HSE06 predicts that the Lu_Hf–Lu_Hf pair in monoclinic hafnium oxide [P21/c] (charge -1, spin 1/2, about C1 symmetry, nucleus: O with 2 Hf at 2.01 to 2.03 Å and 1 Lu at 2.25 Å, 2.79 Å from the atom with the most spin) (remark: this charge is never the stable one) has a principal ¹⁷O hyperfine value (smallest in size) of 1.20 MHz, a principal ¹⁷O hyperfine value (middle in size) of 1.40 MHz, a principal ¹⁷O hyperfine value (largest in size) of -9.98 MHz and a core-polarization part of the isotropic ¹⁷O hyperfine coupling of 2.98 MHz.